Calculated properties

Q: What does r2SCAN ΔSCF give for an O atom (neighbours Zn at 1.94 Å (which has 4 O), In at 2.10 Å (5 O), Zn at 2.15 Å (4 O), Zn at 2.18 Å (5 O), Zn at 2.26 Å (5 O)) in a-InZnO (In:Zn = 1:2) (defect-free, quenched sample 5) (remark: not checked against measurements; a learned potential made the glass)?
A: The XPS chemical shift ΔE_b of the O 1s level relative to its mean in the defect-free film is 0.08 eV.

Task: estimate the optB88-vdW//rev-vdW-DF2 result for the AlH(CH₃)₂ adsorbate on the Al₃Sc(111) slab with mixed Al–Sc termination and a pre-existing Cl adlayer of 8.6 atoms/nm² (1.16 nm² cell) (remark: the same calculation in rev-vdW-DF2 missed its lab check on clean surfaces).
Answer: adsorption energy ΔE_ads (exothermic negative) -1.37 eV

Task: estimate the PBE0-D3(BJ) on r2SCAN+rVV10 geometries result for the reaction Si-O + NH3 → Si-NH2 + H-O of one molecule with one Si-O bond in Zn₂SiO₄ in non-crystalline form (at one 1.63 Å bond picked as typical, with the attacked Si bonded to 4 O, and the leaving O to 1 Si and 2 Zn at angles of 124° and 129° to the bond) (remark: not checked against measurements; a learned potential made the glass; other bonds change too; the search is unsure in glasses with a metal; counted from a lower form of the glass).
Answer: ΔE(free molecule + empty glass → pre-reaction complex) 0.31 eV

Task: estimate the DD-r2SCAN result for a selenium substitutional on arsenic next to a silicon substitutional on arsenic (Se_As–Si_As) in GaAs (in its lowest form at each charge).
Answer: relaxation volume in charge state 0 2.3 Å3, lowest (most negative or least positive) strain derivative of the formation energy among defect orientations, (001) biaxial tension, q = 0 -14 meV/%, biaxial strain coefficient of the defect formation energy ((001) plane, tensile positive), highest value over all orientations, charge state 0 -9 meV/%, rate of change of the formation energy with uniaxial-stress tensile strain along [110], q = 0, lowest value over orientations -7 meV/% and strain sensitivity of the defect formation energy under [110] uniaxial tensile stress, signed maximum over orientations (q = 0) -5 meV/%

Task: estimate the r2SCAN+rVV10 with HSE06 band edges result for a nickel substitutional on zinc (Ni_Zn) in tetragonal ZnMgSe₂ (space group P4̄m2) (an ordered alloy) (remark: this method missed its lab check on levels).
Answer: zero-phonon energy for hole capture at a centre of charge -1 2.29 eV, relaxation energy E_rel (hole capture, initial charge -1) 0.23 eV, mean phonon energy ħω for hole capture at q = -1 32 meV, Huang–Rhys factor (lower bound) for hole capture in the -1 charge state 7.1, classical barrier height E_b for nonradiative h⁺ capture at q = -1 4.62 eV and FWHM at 300 K of the luminescence from hole capture by a centre of charge -1 0.27 eV

Task: estimate the HSE06 on r2SCAN+rVV10 geometries result for Mg/Ta-codoped ZrO₂ in the antipolar Pbca phase, 3.12 cation% Mg and 6.25 cation% Ta (stress-free, one quasi-random Zr29Ta2MgO64 cell) (remark: not checked against measurements).
Answer: calculated band gap (counting any defect levels) 5.17 eV

Task: estimate the HSE06 (relaxed in HSE06) + transition-state theory with r2SCAN prefactors result for interstitial H in amorphous In2O3 (in cells of 150 atoms) (150-atom sample no. 6) (remark: a learned potential made the glass; the activation energy is too high, to judge by measurements on In-Ga-Zn oxides).
Answer: activation energy E_a for diffusion of the defect with charge +1 between 100 and 400 °C 1.47 eV and common logarithm of the pre-exponential diffusion constant D₀ in cm² s⁻¹, charge state +1, 100 to 400 °C -0.4

Q: What does r2SCAN meta-GGA give for interstitial Ga near the interface of amorphous Al2O3 on amorphous InGa3Zn2O8 (6.8 Å into the amorphous InGa3Zn2O8 from interface 1, bonded to 4 O at charge +3, bonded to 1 In + 3 O at charge +1) (remark: one site in one model; a metastable level in HSE06; the glass itself may hold the carrier; includes a wider rearrangement of the stack; not converged with the cell's size; the same calculation in HSE06 missed its lab check)?
A: The E_t − E_v (+2/+1), a-InGa₃Zn₂O₈ is 1.05 eV.